Simulation summary

r2SCAN run on Y4Sb3O (P4/nmm), (001) facet finished: r2SCAN energy change on adsorption of H2O without dissociation = -0.87 eV
the study of a defect (r2SCAN, against HSE06's band edges) run on SnKBr3 (Pnma), interstitial H atom finished: E_form (mid-gap Fermi level, growth conditions favoring the defect) = 0.90 eV
r2SCAN+rVV10 run on Li7BiGa4O12 (Pmn21) finished: V/N = 10.8 Å^3/atom
r2SCAN+rVV10 run on BiTlCs2S3 (P-1) finished: calculated density = 5.14 g/cc, energy above the lowest-energy combination of other phases = 63 meV/atom, cohesive energy = 3.12 eV/atom